cubic Rb2VMnF6 (space group #225); LAK; E_f: -3.25 eV per atom
orthorhombic BaInAl2Ge (space group #44); SevenNet-l3i5 (machine-learned potential); E_f: -0.32 eV per atom
tetragonal In4GeS3 (space group #139); PET-MAD-S 1.6 (machine-learned potential); E_f: -0.46 eV per atom
cubic MgHfRuAu (space group #216); rSCAN; E_f: -0.45 eV per atom
trigonal MgYSiGe2 (space group #156); PBEsol; E_f: -0.32 eV per atom
orthorhombic WTaNbAl9 (space group #42); GAM; E_f: -0.28 eV per atom
TiNb5N6 (space group P-62m); PET-OMat-S (machine-learned potential); E_f: -1.18 eV per atom
monoclinic ZnPbAsSb (space group #9); HSE06; E_f: -0.06 eV per atom
cubic ScNbV4 (space group #216); HSE06; E_f: 0.17 eV per atom
monoclinic Y2Si2S7 (space group #12); PBEsol; E_f: -1.20 eV per atom
tetragonal Ga4AlN4As (space group #119); r²SCAN; E_f: -0.58 eV per atom
LuSH (space group P-6m2); LDA; E_f: -1.72 eV per atom
rhombohedral Mg2Zn3S4Te (space group #160); r²SCAN+SOC (remark: doubtful: it includes the strain energy of another functional's geometry); E_f: -1.06 eV per atom
Cs2HgGeSe4 (space group I-42m); PBEsol; E_f: -0.70 eV per atom
hexagonal VAuGa (space group #189); HSE06 (remark: not the ground state); E_f: -0.31 eV per atom
trigonal Mn3HgSe2Te2 (space group #156); r²SCAN (remark: not the ground state); E_f: -0.59 eV per atom